[LDA] tetragonal LaVO4 [I41/amd], biaxial ε∥ = +3%, (100) plane: electron effective mass = 1.08 m0
[PBE+D3(BJ)] trigonal SrMg2P2 [P-3m1]: electron effective mass = 0.38 m0
[GGA-PBEsol] rhombohedral Y2SnTiO6 [R32] (remark: doubtful): electron effective mass = 4.19 m0
[r²SCAN] trigonal Na3Li3Sb2 [P3m1]: electron effective mass = 0.37 m0
[GGA-PBEsol] tetragonal Pb3Zr2O7 [I4/mmm]: electron effective mass = 0.40 m0
[LDA] hexagonal In2GaAlO6 [P-6m2], at 8 GPa: electron effective mass = 0.26 m0
[r2SCAN+D3(BJ)] monoclinic InSe (remark: doubtful): electron effective mass = 0.25 m0; vs measured: InSe (phase not stated): electron mass 0.143 m_e
[r2SCAN+D3(BJ)] trigonal BaNa2S2 [P-3m1], lattice fixed to that of BaAg2S2: electron effective mass = 0.63 m0